Computed values

Si2CN4 (space group Aea2), under uniaxial strain of +1% in the [010] direction, other dimensions fixed | hybrid DFT (HSE06) | calculated band gap: 5.8 eV
CrSn2 (space group P6222), +0.75% biaxial strain in the (0001) plane | DFT-PBEsol | calculated band gap: 0.0 eV
RaSb2O6 (space group P-31m), under biaxial strain of +3% in the (0001) plane, other dimensions fixed | hybrid DFT (HSE06) | calculated band gap: 4.0 eV
LiTaS3 (space group Pnma), +3% biaxial strain in the (010) plane, other dimensions held | evGW0@r2SCAN | calculated band gap: 2.1 eV
ordered Cd0.5Zn0.5Se0.875Te0.125 (space group Pmm2) | DFT (r2SCAN) | calculated band gap: 1.2 eV
HfFeRhAl (space group F-43m) | r2SCAN-L (remark: doubtful: the gap is so narrow that the bands may be crossed or inverted) | calculated band gap: 0.1 eV
SrTe3 (space group P-421m) | DFT-PBEsol | calculated band gap: 0.6 eV
PtNb2Se6 (space group C2/m) | r2SCAN-L | calculated band gap: 0.0 eV
AlNbO4 (space group P21212) | evGW0@r2SCAN | calculated band gap: 4.1 eV
CaWO4 (space group I41/a) | evGW0@r2SCAN | calculated band gap: 6.6 eV
CoRh3Cu4Al8 (space group Imm2), under biaxial strain of +1.5% in the (001) plane | hybrid DFT (HSE06) | calculated band gap: 0.0 eV
TlH2N (space group P21/m), under biaxial strain of +0.5% in the (001) plane | rev-vdW-DF2 | calculated band gap: 0.7 eV
KRuBi2O6 (space group R3) | AM05 | calculated band gap: 0.0 eV
C2Cl4N3P (space group Cmcm) | evGW0@r2SCAN | calculated band gap: 6.7 eV
ScPt2Si2 (space group I4/mmm), with the lattice vectors of TbPt2Si2 | DFT (LDA) | calculated band gap: 0.0 eV
Ni6AgAuZn4 (space group I4/mmm), with the lattice vectors of Pd6AgAuZn4 | DFT (r2SCAN) | calculated band gap: 0.0 eV
TaMo (space group C2/m) | PBEsol+DMFT | calculated band gap: 0.0 eV
XeF3 (space group P21/c) | HSE06+D3(BJ) | calculated band gap: 4.7 eV
Ti3MoC3N (space group R3m), under biaxial strain of -1.5% in the (10-10) plane | hybrid DFT (HSE06) | calculated band gap: 0.0 eV
V2TiSi2C5 (space group P3m1), under biaxial strain of +1% in the (0001) plane | DFT (LDA) | calculated band gap: 0.0 eV
Nb2V2Si3 (space group C2/m) | HSE12s+SOC | calculated band gap: 0.0 eV
CH3F2NOS (space group P-1), -2% biaxial strain in the (100) plane | HISS | calculated band gap: 7.9 eV
CoIn2 (space group Fddd), pressure: 10 GPa | r2SCAN+rVV10 | calculated band gap: 0.0 eV
C6H8Cl2N2Pd (space group P2/c), +2% biaxial strain in the (010) plane, other dimensions held | DFT (LDA) | calculated band gap: 1.2 eV